[DD-PBE0 on HSE06 geometries] wurtzite AlN (P6_3mc), complex formed by the Al vacancy and substitutional B on the Al site, charge -1, spin 1, about C1 symmetry, nucleus: Al with 4 N at 1.87 to 1.93 Å, 4.55 Å from the atom with the most spin (remark: the isotropic part lacks core polarization): isotropic ²⁷Al hyperfine coupling a = -13.5 MHz, axial ²⁷Al hyperfine coupling b (A∥ = a + 2b) = 0.44 MHz
[ωB97M-V/SMD//B3LYP-D4] F⁻-induced Si–O bond scission in the SiO2 model cluster Si(OSiH3)(OH)2-OSiH3 in water, associative pathway, 4 additional explicit waters, etchant concentration 1 mol/L (remark: this method missed its lab check): Gibbs energy barrier at 25 °C (largest rise from the reactants or any minimum reached first) = 59.4 kJ/mol, log10 of the Eyring rate per bond in s⁻¹ (25 °C, 1 mol/L of etchant) = 2.4, log10 of the second-order Eyring rate constant per bond in L mol⁻¹ s⁻¹ (25 °C, dilute limit) = 2.4
[r²SCAN] a-InZnO (In:Zn = 5:1), O atom (bonded to 4 In; 3.23 Å from the defect) at an O vacancy holding one H (charge -1; as H on metal; the missing O was bonded to 3 In; nearest metals In at 1.9 Å, In at 2.0 Å, In at 3.4 Å, In at 3.5 Å and Zn at 3.5 Å) (remark: such values missed their lab check; a learned potential made the glass; it may ionize in a larger cell; metals trap two of the electrons, and in HSE06 such forms are almost never as stable as charge +1): quadrupole coupling C_Q of ¹⁷O = 2.78 MHz, field-gradient asymmetry η = 0.53
[r2SCAN on r2SCAN+rVV10 geometries] TiN(111) with a complete NH monolayer at the would-be N positions, B atom (bonded to 3 F, and to N of the surface) of intact adsorbed BF3, areal coverage of 1.08 per square nanometer (remark: an idealized termination): Bader charge of B (ground state) = 2.42 e, Bader charge of B (with the core hole, counting its charge) = 2.02 e, adsorbate's gain of Bader electrons with the core hole (which overstates the charge transfer) = 0.78
[HSE06 on r2SCAN geometries] a-InZnO (In:Zn = 2:1), In atom (neighbours O at 2.02, 2.08, 2.16 and 2.18 Å; H at 1.85 Å; nearest metal In at 3.17 Å; 1.85 Å from the defect) at an O vacancy with one H 3.1 Å away (charge -1; as H on metal; the missing O was bonded to 3 In; the metals nearest to the vacant site are In at 1.5 Å, In at 2.1 Å, In at 2.4 Å, Zn at 2.4 Å and In at 3.6 Å) (remark: such values missed their lab check, which had only other elements; a learned potential made the glass; it may ionize in a larger cell; metals trap two of the electrons, and in HSE06 such forms are almost never as stable as charge +1; includes a lasting rearrangement of the glass): quadrupole coupling C_Q of ¹¹⁵In = 236 MHz, field-gradient asymmetry η = 0.69
[rev-vdW-DF2//r2SCAN+rVV10] GaF3(01-12) with an extra GaF3 formula unit, ligand transfer F* + Hhfac → hfac* + HF, which hands hfac to the added Ga atom (originally bonded to 6 F), 2.01 nm² surface cell (remark: not checked against measurements): adsorption energy before reaction (negative if bound) = -0.70 eV, reaction energy (from the separated reactants to the separated products, in the surface's lowest form found) = -0.48 eV
[r2SCAN+rVV10//rev-vdW-DF2] elementary step NiCl2* → NiCl* + Cl* on the Si termination of NiSi2(111) at 15.6 nm⁻² Ni precoverage, surface cell area 1.15 nm² (remark: the same calculation in rev-vdW-DF2 missed its lab check on clean surfaces' barriers; the clean surface's value is doubtful): energy of the transition state less that on the clean surface, both relative to the gas = -0.22 eV
[HSE06] HfO2 (Pca2_1), complex formed by a H interstitial and substitutional Ti on the Hf site, charge 0, spin 1/2, about C1 symmetry, nucleus: Hf with 7 O at 2.04 to 2.23 Å, 3.32 Å from the atom with the most spin (remark: the electron may be partly the host's own): net spin on the atom (in its Voronoi cell) = 0.002 electrons, net d spin on the atom (in its PAW sphere) = 0.001 electrons
[ωB97M-V/C-PCM//B3LYP-D4] the aqueous cleavage of the B-O bond of BF2-OSi(OH)3 (a cluster model of borosilicate glass) by HF with H3O⁺, 3 further explicit waters, etchant at 1 mol/L, its parts already together, associative path (remark: this method missed its lab check; rough, as its top isn't a saddle): Gibbs energy barrier at 25 °C (largest rise from the reactants or any minimum reached first) = 53.1 kJ/mol, log10 of the Eyring rate per bond in s⁻¹ (25 °C, 1 mol/L of preassociated etchant) = 3.5
[RPBE] Ru at the coincidence interface of Cu(111) with W(110), one solute atom per 1.11 nm², matched at 10:8 surface cells, rotated by 5.3°, W strained by -0.3% and -2.3% (remark: the same calculation in r2SCAN missed its lab check; an idealized interface, with no sites tried inside the W; the conductor would break within itself first): Rice-Wang change in the work of separation per solute atom (negative if embrittling) (solute on the Cu fracture surface) = 1.13 eV
[RPBE//rev-vdW-DF2] CH3OH* dissociation to CH2OH* and H* on the Rh(111) surface at a Cp precoverage of 1.9 nm⁻², surface cell area 1.57 nm² (remark: not checked against measurements): reaction energy (each species adsorbed separately) = 0.28 eV
[r²SCAN] NbSi2 (P6222), interstitial B, most stable site, B next to 4 Si and 4 Nb: Bader charge of B = -2.14 e, Bader volume of B = 12.9 Å³
[HSE06 ΔSCF on r2SCAN geometries] a-InGaO (In:Ga = 2:1), Ga atom (neighbours O at 1.86, 1.88, 2.00 and 2.01 Å; H at 1.90 Å; nearest metal In at 3.17 Å; 1.9 Å from the defect) at an O vacancy holding one H (charge +1; as H on metal; the missing O was bonded to 2 In and 1 Ga; nearest metals Ga at 2.0 Å, In at 2.1 Å, In at 2.2 Å, In at 3.4 Å and In at 3.6 Å) (remark: not checked against measurements; a learned potential made the glass; includes a lasting rearrangement of the glass; without the cell's charged background, about 0.2 eV higher per unit of positive charge): core-level Ga 2p binding-energy shift (relative to its element's mean in the defect-free film) = 0.48 eV
[PBEsol ΔSCF on r2SCAN+rVV10 geometries] uncovered (110) face of molybdenum, N atom (bonded to 2 C and Si, and to Mo of the surface; one of 2 alike) of intact adsorbed SiH2(NEt2)2, areal coverage of 0.65 per square nanometer (remark: its lab check passed, but had no case like this; at best metastable, as a reacted form is lower): core-level N 1s binding energy (from the Fermi level, calibrated to one measured line) = 398.93 eV
[r²SCAN] Zr substituting for Ti in amorphous Ti47N33O20, averaged over the different sites (remark: a learned potential made the glass): Bader charge of Zr = 1.93 e, Bader volume of Zr = 11.5 Å³, magnetic moment of Zr = 0 μB, distance from Zr to its nearest atom = 2.13 Å
[DD-PBE0 on HSE06 geometries] HfZrO4 (Pc), complex formed by substitutional Ta on the Hf site and substitutional N on the O site, polar orthorhombic phase, alternating Hf/Zr (001) layers, charge state -1, S = 1/2, O site coordinated by 2 Hf and 2 Zr (average distance 2.19 Å), approximately C1 symmetry: net spin on all the Hf atoms = 0.02 electrons, net spin on all the N atoms = 0.02 electrons, net spin on all the O atoms = 0.21 electrons, net spin on all the Ta atoms = 0.63 electrons, net spin on all the Zr atoms = 0.11 electrons
[r²SCAN] nitrogen vacancy with an added oxygen atom near the interface of HfO2 deposited on GaN(0001), 1.5 Å deep in GaN, interface 1, Ga-face (0001) GaN/HfO2 (remark: one site in one model; the defect moves or rebonds away from this site; includes a wider rearrangement of the stack; not checked against measurements): binding energy (positive if bound) relative to a free O atom (charge +1 before and after) = 6.22 eV, binding energy (positive if bound) relative to a free O atom (Fermi level at the VBM of GaN) = 4.07 eV, binding energy (positive if bound) relative to a free O atom (Fermi level at mid-gap of GaN) = 6.22 eV, binding energy (positive if bound) relative to a free O atom (Fermi level at the CBM of GaN) = 6.22 eV
[r2SCAN with semicore states] a-GaZnO (Ga:Zn = 2:1), O atom (bonded to 3 Ga at 1.86 to 1.90 Å) (the lower in coupling of 2 such), defect-free quenched configuration #6 (remark: such values missed their lab check; a learned potential made the glass): quadrupole coupling C_Q of ¹⁷O = 5.36 MHz
[r2SCAN+rVV10] H-terminated 4H-SiC(000-1) (one H per top C) with 3.1 H per nm² replaced by I, 0.98 nm² surface cell (remark: on the hexagonally stacked one of this polytype's two terraces): mean Bader charge before the modification (surface C bonded to 1 I of the added atoms) = -2.19 e, mean Bader charge after the modification (surface C bonded to 1 I of the added atoms) = -2.22 e, mean length of the intact back bonds to Si before the modification (surface C bonded to 1 I of the added atoms) = 1.873 Å, mean length of the intact back bonds to Si after the modification (surface C bonded to 1 I of the added atoms) = 1.884 Å
[r²SCAN] a-InZnO (In:Zn = 1:5), In atom (bonded to 6 O; to 5 O without the defect; 3.19 Å from the defect) at interstitial H (charge -1; as a hydroxyl; nearest metals Zn at 2.4 Å, Zn at 2.4 Å, Zn at 2.6 Å, Zn at 2.8 Å and In at 2.9 Å) (remark: such values missed their lab check, which had only other elements; a learned potential made the glass; it may ionize in a larger cell; metals trap two of the electrons, and in HSE06 such forms are almost never as stable as charge +1; the sign means little, as η is near 1): quadrupole coupling C_Q of ¹¹⁵In = -295 MHz, field-gradient asymmetry η = 0.96
[r2SCAN+rVV10] NiCp2 adsorbed on Si(111), with one H on each top Si atom, intact molecule, surface coverage 0.87 nm^-2: net Bader charge on the adsorbate = -0.01 e, vacuum level shift on adsorption = -0.11 eV, magnitude of the adsorbate's Hirshfeld spin moment = 1.98 μB
[LDA] polar orthorhombic (Pca21) Hf0.5Zr0.5O2 with Ba on 3.12% of the cation sites and compensating vacancies on 1.56% of the O sites, (111) film at -1% biaxial strain, one quasi-random Zr16Hf15BaO63 cell, uniform polarization reversal with oxygen crossing the cation planes, through Pbcm (remark: not checked against measurements): switching barrier = 135.1 meV per formula unit, energy of the reversed state relative to the start, with the dopants left in place = -2.0 meV per formula unit, spontaneous polarization (half the charge switched along c) = 62.6 μC/cm²
[r2SCAN+rVV10] β-Si3N4(0001) functionalized with OH at 6.0/nm² and NH at 6.0/nm², band of the bend of NH bonded to two Si (mixed with the torsion of OH bonded to Si; the lower in wavenumber of 2 such; 2 modes per cell) at the reacting site before the step O-H* + HfCl4 → O-HfCl3* + HCl, cell area 1.5 nm² (remark: such values missed their lab check in r2SCAN+rVV10): harmonic wavenumber (intensity-weighted mean) = 815 cm-1, harmonic wavenumber with D in place of H = 619 cm-1
[r2SCAN-D4//ωB97X-D3(BJ)] the gas-phase ligand exchange YCl3 + Zn(C2H5)2 → Y(C2H5)Cl2 + Zn(C2H5)Cl (remark: not checked against measurements): reaction enthalpy at 298 K = 59.9 kJ/mol